formula; symmetry; theory; result
trigonal WMoC; P3m1; DFT-PBEsol; "elastic tensor component C13 232.5 GPa; elastic tensor component C33 528.1 GPa; elastic tensor component C44 156.7 GPa"
trigonal NiCuAl; P3m1; DFT-PBE; "elastic tensor component C13 84.77 GPa; elastic tensor component C33 266.1 GPa; elastic tensor component C44 51.13 GPa; VRH Poisson's ratio 0.327; polycrystalline longitudinal elastic wave velocity vl 5.545 km s⁻¹; speed of sound (shear waves, polycrystal) 2.811 km s⁻¹"
rhombohedral ZrSn₃S₈; R-3m; DFT-PBEsol; "elastic tensor component C13 18.35 GPa; elastic tensor component C33 77.54 GPa; elastic tensor component C44 21.36 GPa; VRH Poisson's ratio 0.242"
rhombohedral TaSiC₂; R3m; DFT-PBEsol; "elastic tensor component C13 109.2 GPa; elastic tensor component C33 400.4 GPa; elastic tensor component C44 50.01 GPa"
rhombohedral InAlO₃; R3c; DFT (LDA); "elastic tensor component C13 101.8 GPa; elastic tensor component C33 263.8 GPa; elastic tensor component C44 101.0 GPa"
CsRb3Au4; P4/mmm; DFT-PBE; "elastic tensor component C13 6.54 GPa; elastic tensor component C33 21.34 GPa; elastic tensor component C44 6.79 GPa; VRH Poisson's ratio 0.245"
trigonal TiAsCl; P3m1; PBE+D3(BJ); "elastic tensor component C13 10.96 GPa; elastic tensor component C33 49.76 GPa; elastic tensor component C44 14.06 GPa"
rhombohedral Hf₂N₂ClBr; R3m; DFT (LDA); "elastic tensor component C13 19.80 GPa; elastic tensor component C33 52.15 GPa; elastic tensor component C44 11.27 GPa; VRH Poisson's ratio 0.306"